RPBE ΔSCF on r2SCAN+rVV10 geometries predicts that a surface Ta atom (bonded to 5 N, and to O of the adsorbate; 0.6 Å below the adsorbate-free surface's top heavy atom; one of 2 alike) beside intact adsorbed CF3COOH on bare cubic TaN(100), distorted (coverage 0.65 per nm²) (remark: its lab check passed, but had no case like this; the thin slab distorts; the surface is metastable, as it has a lower form; the slab is probably too thin, so it may be 0.4 eV off) has a Ta 4f7/2 chemical shift referenced to the substrate's own Ta 4f7/2 line of 0.05 eV.